Calculated properties

compound & space group & system & method & remark & result \\
\hline
4H-SiC & P63mc & S on C's site next to Ti on Si's site, 4H polytype, charge 0, spin 1, on the quasi-cubic site of C and the quasi-cubic site of Si, about C3v symmetry, nucleus: Si with 4 C at 1.81 to 1.91 Å, 3.17 Å from the atom with the most spin, mean of 6 alike & DD-PBE0 on HSE06 geometries & the isotropic part lacks core polarization & isotropic ²⁹Si hyperfine coupling a -5.86 MHz; axial ²⁹Si hyperfine coupling b (A∥ = a + 2b) -0.42 MHz \\
fluorinated (-111) facet of m-ZrO₂ carrying 18.0 F per square nanometre & - & reaction Zr(CH3)3* + F* + CH4(g) → Zr(CH3)4* + HF(g) at a top Zr atom (originally bonded to 6 F; already out on the surface, 6.4 Å from its lattice site), rebuilt surface structure, A_cell = 1.33 nm² & r2SCAN+rVV10 & not checked against measurements; the surface has many rebuilt forms, and lower ones may exist; the surface is metastable, as it has a lower form & reaction energy of the ligand's uptake 3.27 eV \\
SiH₃SiH₂ adsorbed on Si-terminated CoSi₂(111) precovered with 3.4 (EtCp) per nm² & - & in-plane cell area 1.49 nm² & r2SCAN+rVV10//rev-vdW-DF2 & the same calculation in rev-vdW-DF2 missed its lab check on clean surfaces; the layer has a lower arrangement that the search missed & formation energy (against SiH4(g) and H2(g)) -0.29 eV \\
the reaction N2H4* → 2 NH2* on Ru(0001) precovered with 2.9 tmm per nm² & - & 1.02 nm² cell, tmm: trimethylenemethane & r2SCAN+rVV10//rev-vdW-DF2 & not checked against measurements & reaction energy (each species adsorbed separately) -1.81 eV \\
five-coordinate site of α-AlF₃(01-12) & - & reaction Al(CF3COO)3* → Al vacancy + Al(CF3COO)3(g) at a top Al atom (originally bonded to 5 F), surface area of 1.92 nm² per cell & rev-vdW-DF2//r2SCAN+rVV10 & not checked against measurements; a state may be metastable & desorption energy of the etch product 4.46 eV \\
alpha-quartz silicon(IV) oxide & #154 & S–C complex (S_O–C_O), charge +1, spin 1/2, about C1 symmetry, nucleus: O with 2 Si at 1.60 to 1.62 Å, 2.73 Å from the atom with the most spin & hybrid DFT (HSE06) & - & principal ¹⁷O hyperfine value (smallest in size) -18.3 MHz; principal ¹⁷O hyperfine value (middle in size) -18.5 MHz; principal ¹⁷O hyperfine value (largest in size) -27.8 MHz; core-polarization part of the isotropic ¹⁷O hyperfine coupling 1.92 MHz \\
vacant Si site near the interface of Al₂O₃ on 4H-SiC(0001) & - & SiC side of interface 2 between C-face 4H-SiC(000-1) and Al₂O₃, depth 4.0 Å, site with bonds to 4 C & HISS & one site in one model; the defect moves or rebonds away from this site; includes a wider rearrangement of the stack; involves a charge that breaks a bond of the interface's own; a broken-symmetry spin state; the same calculation in HSE06 missed its lab check & effective correlation energy U (charge 0) -0.10 eV \\
reaction ZrCp2Cl2* + AlCl2* → ZrCp2Cl* + AlCl3* on Al-terminated D023-ZrAl3(110) & - & - & optB88-vdW//rev-vdW-DF2 & this method puts whole depositions too far uphill & reaction energy (each species adsorbed separately) -0.51 eV \\
initially clean asymmetric-dimer Ge(100)-p(2×2) with F added to a coverage of 3.1 × 10¹⁴ atoms/cm² & - & recoil ejection of F from the surface, outermost F atom with 1 F-Ge bond to the surface, recoil along the outward surface normal, 1.28 nm² cell, 0 K & DFT (r2SCAN) & - & length of its F-Ge bond to the surface (before the kick) 1.77 Å; Bader charge of the kicked F (before the kick) -0.67 e \\
GaN (gallium mononitride) & - & Sc–Mn complex (Sc_Ga–Mn_Ga), charge +1, spin 3/2, about Cs symmetry, nucleus: Ga with 4 N at 1.93 to 1.98 Å, 3.25 Å from the atom with the most spin, mean of 2 alike & hybrid DFT (HSE06) & the sign means little, as η is near 1 & quadrupole coupling eQVzz/h of ⁶⁹Ga 8.45 MHz; field-gradient asymmetry η 0.99 \\
InGaZnO4 & P2/m & Sn on In's site next to a vacancy of Zn, with its cations ordered, on the In site with 6 O neighbours at a mean 2.19 Å, net spin 1 μB at charge 0 and 0 μB at charge -1 & HISS & one charge is never the lowest (negative U); such values missed their lab check & emission width at 0 K (electron capture at charge 0) 0.50 eV \\
rutile titanium(IV) oxide & #136 & Ti-site Re (Re_Ti), charge 0, spin 3/2, about D2h symmetry, nucleus: O with 3 Ti at 1.94 to 1.99 Å, 5.45 Å from the atom with the most spin, mean of 4 alike & r2SCAN on HSE06 geometries & in a test radical the isotropic part was over 25% off the all-electron value & isotropic ¹⁷O hyperfine coupling a -0.50 MHz; axial ¹⁷O hyperfine coupling b (A∥ = a + 2b) -0.04 MHz \\
Si₄₀C₄₄H₆₀ model of a-SiC:H at 42 at% H & - & reaction Si-Si + CH3OH → Si-OCH3 + H-Si of one molecule with one Si-Si bond, at the saddle point for a chosen 2.47 Å Si–Si bond whose attacked Si is bonded to 3 C and 1 Si and whose leaving Si is bonded to 3 C and 1 Si at 94°, 119° and 126° to it & r2SCAN+rVV10 & the glass is a bond-switching model & Bader charge of the attacked Si 2.50 e; Bader charge of the leaving Si 2.24 e; Bader charge of the molecule's O -1.22 e; Bader charge of the transferred H -0.12 e \\
exit-channel complex of the gas-phase Sn(C₂H₅)Cl₃ + Zn(C₂H₅)₂ → Sn(C₂H₅)₂Cl₂ + Zn(C₂H₅)Cl ligand exchange & - & total electron spin 0 & ωB97X-D3(BJ) & - & Zn-Cl distance (bond that the reaction forms) 2.20 Å; Zn-Cl Mayer bond order (bond that the reaction forms) 0.76 \\
amorphous 1:3:2 indium-gallium-zinc oxide & - & Ga atom (bonded to 4 O; 3.24 Å from the defect) at an O vacancy with one H 3.9 Å away (charge -1; as H on metal; the missing O was bonded to 2 Ga and 1 Zn; the metals nearest to the vacant site are Zn at 1.2 Å, Ga at 1.8 Å, Ga at 2.2 Å, Zn at 3.1 Å and Zn at 3.6 Å) & LAK on r2SCAN geometries & such values missed their lab check; a learned potential made the glass; metals trap two of the electrons, and in HSE06 such forms are almost never as stable as charge +1; includes a lasting rearrangement of the glass & quadrupole coupling C_Q of ⁷¹Ga -18.2 MHz \\
amorphous In-Zn mixed oxide with a molar In-to-Zn ratio of 2:1 & - & O atom (bonded to 3 In and 1 Zn at 1.96 to 2.21 Å), quenched structure 4, no defects & HSE06 on r2SCAN geometries & such values missed their lab check; a learned potential made the glass & quadrupole coupling C_Q of ¹⁷O 1.76 MHz \\
Ag GB diffusion in bcc Mo (along the Σ3(111)[1-10] STGB) & - & - & RPBE & the same calculation in r2SCAN missed its lab check & migration barrier of the pair of substitutional Ag and a vacancy on Mo sites (along [1-10]) 1.22 eV; migration barrier of the pair of substitutional Ag and a vacancy on Mo sites (along [11-2]) 1.22 eV; migration barrier of the Ag interstitial or interstitialcy (along [1-10]) 1.29 eV; migration barrier of the Ag interstitial or interstitialcy (along [11-2]) 1.29 eV \\
Pb adatom on free-standing 1L 1H-WSe₂ with a V_W + 3V_Se defect complex of adjacent sites, cut from the upper face & - & - & rev-vdW-DF2 on r2SCAN+rVV10 geometries & the same calculation in r2SCAN+rVV10 missed its lab check & binding energy (at its deepest site, against the free atom, positive if bound) 3.14 eV; energy relative to the free atom (at the transition state for passing through) -1.88 eV; energy relative to an adatom on the pristine sheet (at its deepest site) -2.20 eV; energy relative to an adatom on the pristine sheet (at the transition state for passing through) -0.94 eV \\
Cl loss from adsorbed Al(CH₃)₂Cl to give Al(CH₃)₂* and Cl* on the Al/Sc termination of Al₃Sc(111) after preadsorption of 7.7 Br atoms nm⁻² & - & in-plane cell area 1.16 nm² & optB88-vdW//rev-vdW-DF2 & the same calculation in rev-vdW-DF2 missed its lab check on clean surfaces' barriers; the saddle has no imaginary mode on a rigid slab; the saddle is mainly another motion than the bond's breaking & activation barrier from the adsorbed reactant 1.03 eV \\
dissociation of adsorbed SiH₂I₂ into adsorbed SiHI₂ and adsorbed H on Si-terminated MnP-type RhSi(011) (axes b < a < c) precovered with 12.6 Si atoms/nm² & - & in-plane cell area 1.58 nm² & optB88-vdW//rev-vdW-DF2 & not checked against measurements; the search may have missed a lower arrangement of the layer & reaction energy (each species adsorbed separately) -0.79 eV \\
V_O–2H complex near the HfO₂/Ge(001) interface & - & a-HfO₂ region, 0.4 Å from interface 1 (top face of Ge(001) facing HfO₂) & hybrid DFT (HSE06) & one site in one model; the passivant doesn't stay bonded at the defect; includes a wider rearrangement of the stack; this method missed its lab check & transition level above valence band of Ge (+2/0) 0.58 eV \\
amorphous In-Zn oxide (In:Zn = 1:1) & - & In atom (with a share of the trapped electrons; neighbours O at 2.18, 2.23, 2.25 and 2.60 Å; nearest metal In at 3.07 Å; 1.58 Å from the defect) at an O vacancy with one H 2.2 Å away (charge -1; as H on metal; the missing O was bonded to 2 In and 1 Zn; the metals nearest to the vacant site are In at 1.6 Å, In at 1.8 Å, Zn at 2.3 Å, In at 3.2 Å and In at 3.3 Å) & r2SCAN ΔSCF & not checked against measurements; a learned potential made the glass; the structure isn't a minimum in HSE06; it may ionize in a larger cell; metals trap two of the electrons, and in HSE06 such forms are almost never as stable as charge +1; without the cell's charged background, about 0.2 eV higher per unit of positive charge & core-level In 3d binding-energy shift (relative to its element's mean in the defect-free film) -0.26 eV \\
AlSb (aluminium antimonide) & #216 & germanium on the aluminum sublattice at the Sb-core 90° Shockley partial dislocation, Burgers vector 1/6⟨112⟩, line along ⟨110⟩, glide plane (111), core structure: glide set, with the double-period reconstruction, one defect per 17.5 Å of line & HSE06 on r2SCAN geometries & the same calculation in r2SCAN missed its lab check in Si; includes the potential of a charged line, which depends on the cell & binding energy to the dislocation (positive if they attract, Fermi level 0.31 eV above the valence band) -0.03 eV; binding energy to the dislocation (positive if they attract, Fermi level 1.01 eV above the valence band) 0.97 eV \\
hexagonal lanthanum sesquioxide & #164 & La-site Sn (Sn_La), total magnetic moment 1 μB for q = 0 and 0 μB for q = -1 & DFT (r2SCAN) & one charge is never the lowest (negative U); such energies were too low in their lab check & vertical emission energy if radiative (electron capture at charge 0) 1.05 eV; vertical photoionization energy (electron release from charge -1) 3.31 eV \\
C substituting for O, with H added, near the a-HfO₂/a-InGaZn₄O₇ interface & - & 3.7 Å deep in a-InGaZn₄O₇, measured from interface 1 & HISS & one site in one model; one charge is only metastable; the glass itself may hold the carrier; the passivant doesn't stay bonded at the defect; includes a wider rearrangement of the stack; an unsure charge correction; the same calculation in HSE06 missed its lab check & transition level above valence band of amorphous InGaZn4O7 (+7/+5) -0.15 eV; transition level above valence band of amorphous InGaZn4O7 (+5/+3) 3.93 eV \\
clean (111) surface of iridium & - & Al atom (bonded to H and 2 C) of intact adsorbed AlHMe2, surface concentration Γ = 0.98 nm⁻² & r2SCAN ΔSCF on r2SCAN+rVV10 geometries & not checked against measurements; at best metastable, as a reacted form is lower; a charge-transfer final state, so the main line may lie higher & core-level Al 2p3/2 binding-energy shift (relative to Al bonded to H and 2 C in gaseous AlHMe2, after adding the adsorbate-free surface's work function) -0.96 eV; final-state (screening) part of the Al 2p3/2 shift (relative to Al bonded to H and 2 C in gaseous AlHMe2, after adding the adsorbate-free surface's work function) -2.37 eV \\
monoclinic ZrO2 & P21/c & C on O's site next to C on O's site, charge +1, spin 1/2, on the O site with 3 Zr at a mean 2.09 Å and the O site with 3 Zr at a mean 2.09 Å, about C1 symmetry, nucleus: O with 4 Zr at 2.16 to 2.28 Å, 2.97 Å from the atom with the most spin & hybrid DFT (HSE06) & - & principal ¹⁷O hyperfine value (smallest in size) -1.16 MHz; principal ¹⁷O hyperfine value (middle in size) -1.35 MHz; principal ¹⁷O hyperfine value (largest in size) -10.5 MHz; core-polarization part of the isotropic ¹⁷O hyperfine coupling 2.31 MHz \\
m-phase HfO₂(001) contacted on both sides by Ti₃AlC(001) & - & O atom (bonded to 1 Al at 1.86 Å and 2 Hf at 2.03 to 2.08 Å; 3.1 Å from the defect's centre; 2.0 Å into the monoclinic HfO2(001) from the electrode's outer plane) at Si on Ti's site (in the electrode's outer plane) in a stack & DFT (r2SCAN) & one small model of the interface; atoms move off their sites; the stack's own moments are left out & Bader charge of O (ground state) -1.54 e; gain of electrons on the atom with a core hole (in the bands within about 1 eV of the Fermi level) -0.01 \\
SbH₂ + NiPr₂ dissociation channel of the isolated SbH₂(NiPr₂) molecule & - & - & PBE0-D3(BJ)//ωB97X-D3(BJ) & not checked against measurements & bond dissociation energy at 0 K 1.88 eV \\
AlN (aluminium nitride) & - & Mg–Mg complex (Mg_Al–Mg_Al), charge 0, spin 1, about Cs symmetry, nucleus: Al with 4 N at 1.86 to 1.90 Å, 1.87 Å from the atom with the most spin, mean of 2 alike & hybrid DFT (HSE06) & - & quadrupole coupling eQVzz/h of ²⁷Al 4.57 MHz; field-gradient asymmetry η 0.57; net spin on the atom (in its Voronoi cell) -0.004 electrons; net s spin on the atom (in its PAW sphere) -0.003 electrons; net p spin on the atom (in its PAW sphere) -0.006 electrons; net d spin on the atom (in its PAW sphere) 0.003 electrons \\
ZrSi2 & Cmcm & Ru on Si's site, the lowest of the inequivalent sites & DFT (r2SCAN) & - & Bader charge of Ru -0.82 e; magnetic moment of Ru 0 μB; relaxation volume 1.4 Å³; shortest Ru-Si distance 2.53 Å; shortest Ru-Zr distance 2.83 Å \\
hydroxylated (0001) surface of α-Al₂O₃ with a bridging OH density of 15.3 nm⁻² & - & C atom (in a molecule with no bond to the surface; bonded to 3 H and C; one of 3 alike) of intact adsorbed tBuCOOH, surface concentration Γ = 0.73 nm⁻² & PBEsol ΔSCF on r2SCAN+rVV10 geometries & not checked against measurements & core-level C 1s binding-energy shift (relative to C bonded to 3 H and C in gaseous tBuCOOH, a mean over 3 such atoms) -0.89 eV \\